According to hybrid DFT (HSE06), interstitial O in the stack W(110)/amorphous Al2O3/W(110), with 6.2 additional O/nm² (8.6 Å from the electrode's outer plane at interface 1, in the amorphous Al2O3, 8.8×10¹³ per cm²) (remark: one site in one model; includes a wider rearrangement of the stack; a lone defect's would differ; only one void was searched; not checked against measurements) has a formation energy at the metal gate Fermi level, chemical potential from O2 molecules of -3.53 eV.
According to r2SCAN + a Boltzmann size-effect model, D022 TaNi3 ((001) top surface, current along [100], single crystal with fully diffuse surfaces) (remark: not checked against measurements; its bulk resistivity comes from a calculation that missed its lab check) has a ρ_film (5 nm, 295 K) of 18.4 micro-ohm cm, a ρ_film (10 nm, 295 K) of 14.0 micro-ohm cm and a ρ_film (20 nm, 295 K) of 11.5 micro-ohm cm.
According to r2SCAN+rVV10, the polar Pca2₁ phase of HfO2 with 3.12 cat.% Te (stress-free, one quasi-random Hf31TeO64 cell, uniform polarization reversal through the tetragonal structure) (remark: not checked against measurements) has a polarisation switching barrier of 92.9 meV per formula unit, a ΔE(reversed − initial), same dopant site occupancy of 0.1 meV per formula unit and a Ps = ΔP/2 along the c axis of 51.8 μC/cm2.
According to ωB97M-V//ωB97X-D3(BJ), the gas-phase dissociative ionization e⁻ + TiMeCl → TiCl⁺ + CH3 + 2 e⁻ (remark: not checked against measurements) has a 0 K thermochemical threshold energy of 9.67 eV.
At the optB88-vdW//r2SCAN+rVV10 level, the reaction EtOH → OEt* + H* (by O-H scission; EtOH = ethanol) on amorphous Al2O3 with 7.2 OH/nm² (1.11 nm² cell) (remark: not checked against measurements; one patch of a glass that a learned potential made; the product is barely a minimum; the slab has a lower form) shows a ΔE_rxn (separated reactants → adsorbed products) of -0.63 eV.
At the DFT (r2SCAN) level, an O atom (bonded to 3 Ga; 3.92 Å from the defect) at an O vacancy (charge 0; the missing O was bonded to 4 Ga; nearest metals Ga at 1.4 Å, Ga at 2.0 Å, Ga at 2.1 Å, Ga at 2.2 Å and Ga at 3.4 Å) in amorphous Ga2O3 (a-Ga2O3) (remark: such values missed their lab check; a learned potential made the glass) shows a ¹⁷O quadrupole coupling constant (C_Q) of 6.78 MHz and a quadrupole asymmetry parameter η of 0.34.
According to r2SCAN ΔSCF on r2SCAN+rVV10 geometries, a surface Ru atom (bonded to 6 Al and 4 Ru, and to C of the adsorbate; 0.1 Å above the adsorbate-free surface's top heavy atom; one of 2 alike) beside intact adsorbed CF on bare RuAl(110) (coverage 1.00 per nm²) (remark: its lab check passed, but had no case like this; its calibration, in a metal, may not carry over; at best metastable, as a reacted form is lower) has a Ru 3d5/2 BE (vs. EF, one-point calibration to experiment) of 279.13 eV.
According to binary-encounter-Bethe (BEB) theory on Hartree-Fock orbitals with an ωB97M-V threshold, gaseous Rh(thd)(CO) (name: carbonyl(2,2,6,6-tetramethyl-3,5-heptanedionato)rhodium) (remark: not checked against measurements; Hartree-Fock's electronic state may differ from DFT's) has an electron collisional ionisation rate coefficient in a Maxwellian plasma with kT_e = 2 eV of 9.5e-16 m³/s, an electron collisional ionisation rate coefficient in a Maxwellian plasma with kT_e = 3 eV of 6.7e-15 m³/s, an electron collisional ionisation rate coefficient in a Maxwellian plasma with kT_e = 5 eV of 4.3e-14 m³/s and an electron collisional ionisation rate coefficient in a Maxwellian plasma with kT_e = 10 eV of 2.3e-13 m³/s.
At the transition-state theory on rev-vdW-DF2//r2SCAN+rVV10 level, the reaction MoF6 → MoF5* + F* (opening one of the surface's Si-N bonds) on amorphous Si3N4 with 4.3 F and 4.3 NH per nm² (1.16 nm² cell, gas at 10 Pa) (remark: this method missed its lab check on sticking probabilities; a higher saddle may lie on the way; its edge-sharing tetrahedra may be unusually reactive; no saddle was found; one patch of a glass that a learned potential made; the product can fall back, so it assumes a further step that takes 1 s; the slab has a lower form) shows a log10(net TOF / s⁻¹) at 150 °C, without competing reactions of -2.4, a log10(net TOF / s⁻¹) at 250 °C, without competing reactions of -4.3, a log10(net TOF / s⁻¹) at 350 °C, without competing reactions of -5.6 and a log10(net TOF / s⁻¹) at 450 °C, without competing reactions of -6.5.
According to r2SCAN+rVV10, anatase TiO2 with 2 In for Ti and 1 Mo for Ti in 8 formula units (lowest arrangement found, stress-free, space group P1, the ideal anatase cell's axes a ≤ b) (remark: not checked against measurements) has a unit cell parameter a of 3.778 Å, a unit-cell edge length b of 3.806 Å, a c-axis length of 10.212 Å, a formula unit volume Vfu of 36.66 Å³ and a maximum angular distortion of the unit cell from 90° of 2.5 °.
At the r2SCAN with semicore states level, an O atom (bonded to 1 In and 3 Ga at 1.88 to 2.27 Å) in amorphous In-Ga oxide (In:Ga = 1:1) (defect-free, quenched sample 2) (remark: such values missed their lab check; a learned potential made the glass) shows a ¹⁷O quadrupole coupling constant (C_Q) of -2.82 MHz.
According to HSE06 ΔSCF on r2SCAN geometries, an O atom (neighbours In at 2.06 Å (which has 6 O), In at 2.07 Å (5 O), Zn at 2.25 Å (5 O), In at 2.27 Å (6 O)) in amorphous oxide with a metal composition of In:Ga:Zn = 5:1:6 (defect-free, quenched sample 1) (remark: not checked against measurements; a learned potential made the glass) has an EB(O 1s) − ⟨EB(O 1s, defect-free film)⟩ of -0.46 eV.